Simulation summary

## gas-phase dissociative ionization e⁻ + SeMe(OSiMe3) → SeMe + OSiMe3⁺ (rearranged) + 2 e⁻
PBE0-D3(BJ)//ωB97X-D3(BJ) results
remark: not checked against measurements
thermochemical threshold energy at 0 K: 8.73 eV

## gas-phase DEA channel of Mo(CO)(NH3) to CO and a loosely bound Mo(NH3)⁻ anion complex
PBE0-D3(BJ)//ωB97X-D3(BJ) results
remark: not checked against measurements
thermochemical threshold energy at 0 K: 1.16 eV

## gas-phase ion-pair formation e⁻ + SbCl2(NEt2) → SbCl2⁻ + NEt2⁺ (rearranged) + e⁻
r2SCAN-D4//ωB97X-D3(BJ) results
remark: not checked against measurements; a ground state's spin is unsure
thermochemical threshold energy at 0 K: 5.68 eV

## gas-phase dissociative electron attachment e⁻ + CoCp(C2Me2) → CoCp⁻ + MeC≡CMe, C2Me2: 2-butyne
PBE0-D3(BJ)//ωB97X-D3(BJ) results
remark: not checked against measurements; a ground state's spin is unsure; a structure keeps a stray imaginary mode
thermochemical threshold energy at 0 K: 1.29 eV

## gas-phase ion-pair formation e⁻ + AlMe(NMe2)2 → Al(NMe2)2⁺ + CH3⁻ + e⁻
CCSD(T)//ωB97X-D3(BJ) results
remark: not checked against measurements
thermochemical threshold energy at 0 K: 9.82 eV

## gas-phase dissociative ionization e⁻ + MoO2Cl(NMe2) → MoO2(NMe2)⁺ + Cl + 2 e⁻
CCSD(T)//ωB97X-D3(BJ) results
remark: not checked against measurements; some of this molecule's thresholds have a large triples correction
thermochemical threshold energy at 0 K: 12.23 eV

## gas-phase dissociative ionization e⁻ + Mo(vtms)(CO)4 → Mo(CO)4 + SiMe3(vinyl)⁺ + 2 e⁻, vtms: vinyltrimethylsilane
r2SCAN-D4//ωB97X-D3(BJ) results
remark: not checked against measurements; a structure keeps a stray imaginary mode
thermochemical threshold energy at 0 K: 10.33 eV

## gas-phase ion-pair formation e⁻ + MnCp(CO)(CNMe) → Mn(CO)(CNMe)⁺ + Cp⁻ + e⁻, CNMe: methyl isocyanide
PBE0-D3(BJ)//ωB97X-D3(BJ) results
remark: not checked against measurements; a ground state's spin is unsure
thermochemical threshold energy at 0 K: 7.07 eV

## gas-phase dissociative electron attachment e⁻ + Zr(SiMe3)(OMe)3 → Zr(OMe)3⁻ + SiMe3
r2SCAN-D4//ωB97X-D3(BJ) results
remark: not checked against measurements
thermochemical threshold energy at 0 K: 2.15 eV

## gas-phase dissociative ionization e⁻ + ZrF3(NMe2) → ZrF3 + NMe2⁺ (rearranged) + 2 e⁻
r2SCAN-D4//ωB97X-D3(BJ) results
remark: not checked against measurements
thermochemical threshold energy at 0 K: 9.67 eV

## gas-phase ion-pair formation e⁻ + NbCl4(OSiMe3) → NbCl4⁻ + OSiMe3⁺ (rearranged) + e⁻
B2GP-PLYP-D3(BJ)//ωB97X-D3(BJ) results
remark: not checked against measurements
thermochemical threshold energy at 0 K: 7.73 eV

## gas-phase dissociative electron attachment e⁻ + SeH(NEt2) → SeH + NEt2⁻
B2GP-PLYP-D3(BJ)//ωB97X-D3(BJ) results
remark: not checked against measurements
thermochemical threshold energy at 0 K: 1.31 eV

## the gas-phase dissociative ionization e⁻ + RhCp(CO)(thf) → RhCp(CO) + THF⁺ + 2 e⁻, thf: tetrahydrofuran
B2GP-PLYP-D3(BJ)//ωB97X-D3(BJ) results
remark: not checked against measurements; a ground state's spin is unsure
thermochemical threshold energy at 0 K: 10.42 eV

## gas-phase ion-pair formation e⁻ + 1,2,4,5-C6H2F4 → C6HF4⁺ (SMILES Fc1[c]c(F)c(F)cc1F) + H⁻ + e⁻, parent molecule: 1,2,4,5-tetrafluorobenzene
CCSD(T)//ωB97X-D3(BJ) results
remark: not checked against measurements; a ground state's spin is unsure
thermochemical threshold energy at 0 K: 13.88 eV

## gas-phase dissociative ionization e⁻ + Cr(CO)4(SMe2) → Cr(CO)3(SMe2)⁺ + CO + 2 e⁻
ωB97M-V//ωB97X-D3(BJ) results
remark: not checked against measurements; far from the other functionals; a ground state's spin is unsure
thermochemical threshold energy at 0 K: 7.07 eV

## gas-phase dissociative electron attachment e⁻ + MoO2(NH2)(iPr-amd) → MoO2(iPr-amd)⁻ + NH2, iPr-amd: N,N'-diisopropylacetamidinato
PBE0-D3(BJ)//ωB97X-D3(BJ) results
remark: not checked against measurements
thermochemical threshold energy at 0 K: 1.71 eV